According to rev-vdW-DF2, the (110) facet of Ir₅VNb₄ [P4/mmm, #123] (slab thickness = 6.0 Å) has a vacuum work function of 4.81 eV. According to AM05, the (001) facet of In₂NiCa [Cmcm, #63] (slab thickness = 11.3 Å) has a vacuum work function of 3.79 eV. At the r2SCAN level, the (110) surface of MgV2Ir3 [P4/mmm] (9.9 Å film) shows a vacuum work function of 4.70 eV. According to PBEsol, a (100) film of SrMg2PtGa (about 9 Å thick, with In for the outermost Ga) has a vacuum work function of 3.45 eV. At the MS0 level, the (001) facet of Ag₂Ca₄Sr [P2₁/m, #11] (slab thickness = 8.2 Å) shows a vacuum work function of 2.60 eV. At the r2SCAN level, a thin film exposing the (001) face of scandium monogermanide (thickness ≈ 10 Å) shows a vacuum work function of 2.79 eV. According to HISS, the (112̄0) facet of RhBaTeO₆ [P312, #149] (slab thickness = 7.8 Å) (remark: doubtful: this k-mesh is coarse for a metal) has a vacuum work function of 5.67 eV. At the r2SCAN level, a thin film exposing the (110) face of InAgPtSc (thickness of about 12 Å, with substitution of the outermost Ag by Li) shows a vacuum work function of 3.16 eV. At the HSE06 level, the (110) facet of BiScSe [P4/nmm, #129] (slab thickness = 5.4 Å) shows a vacuum work function of 3.28 eV. According to r2SCAN, the (100) surface of CaMgAg5 [I-4m2] (3.5 Å film) (remark: doubtful) has a vacuum work function of 4.18 eV. According to r2SCAN, the (110) facet of CuLa₄Mg [P4/mmm, #123] (slab thickness = 10.4 Å) has a vacuum work function of 2.89 eV. At the PBEsol level, the (100) surface of SrRh2Sn2 [I4/mmm] (8.8 Å film) shows a vacuum work function of 3.89 eV. According to MGGAC, the (100) surface of LaRuPdSi2 [I-4m2] (8.2 Å film) has a vacuum work function of 4.01 eV. At the HSE06 level, a thin film exposing the (110) face of Ag₄NiSc₅ (thickness: approx. 9 Å, indexing: ordered cell, substitution: Cu for outermost Ag) (remark: doubtful: this k-mesh is coarse for a metal) shows a vacuum work function of 3.25 eV. At the HISS level, the (101) facet of Rh₄IrNb₅ [P4/mmm, #123] (slab thickness = 11.2 Å) shows a vacuum work function of 4.00 eV. At the HSE06 level, the (101̄0) facet of AlCuLu [P6̄2m, #189] (slab thickness = 12.1 Å) shows a vacuum work function of 3.40 eV. At the OFR2 level, the (100) surface of La2Cu2O5 [C2/m] (6.1 Å film) (remark: doubtful) shows a vacuum work function of 4.21 eV. At the HSE12s level, the (112̄0) facet of ZrHfCSb [P3̄m1, #164] (slab thickness = 8.5 Å) shows a vacuum work function of 3.97 eV. According to PBEsol, a thin film exposing the (110) face of CdPd (thickness of about 11 Å, with substitution of the outermost Cd by Zn) has a vacuum work function of 4.32 eV. According to HSE12s, the (101) facet of MgCa₄Sr [P4/mmm, #123] (slab thickness = 11.6 Å) has a vacuum work function of 2.82 eV. At the PBEsol level, the (010) facet of Co₅Fe [Cmmm, #65] (slab thickness = 21.0 Å) shows a vacuum work function of 4.73 eV. At the HSE06 level, the (112̄0) facet of NbNiP₂ [P6₃/mmc, #194] (slab thickness = 8.4 Å) shows a vacuum work function of 4.54 eV. According to HISS, the (100) facet of Fe₂GdB₂ [I4/mmm, #139] (slab thickness = 3.6 Å) has a vacuum work function of 2.80 eV. According to MS1, the (010) surface of La3GaSi [P21/m] (4.9 Å film) has a vacuum work function of 2.69 eV. According to HSE06, the (110) facet of ZnSc₂Mg [P4mm, #99] (slab thickness = 6.6 Å) has a vacuum work function of 3.15 eV. According to PBEsol, the (110) facet of GaFeV [I4mm, #107] (slab thickness = 14.1 Å) has a vacuum work function of 4.74 eV. According to r2SCAN+SOC, the (112̄0) facet of Sn₂Cu₂Pd [P6̄m2, #187] (slab thickness = 6.6 Å) has a vacuum work function of 4.63 eV. At the HSE06 level, the (010) facet of Ni₂Pd₄Ge₂Si [Amm2, #38] (slab thickness = 10.9 Å) shows a vacuum work function of 4.57 eV. According to PBEsol, the (001) facet of Ru₆NbTi₅ [Immm, #71] (slab thickness = 6.5 Å) has a vacuum work function of 4.63 eV. At the r2SCAN level, the (101̄0) facet of Pt₂SrGe [P6₃/mmc, #194] (slab thickness = 11.3 Å) shows a vacuum work function of 3.86 eV. According to BEEF-vdW, the (0001) facet of Sn₃Cu₂ [R3̄c, #167] (slab thickness = 10.5 Å) has a vacuum work function of 4.40 eV. According to LDA, the (110) facet of MnW₃V₄ [P4/mmm, #123] (slab thickness = 8.5 Å) has a vacuum work function of 4.59 eV.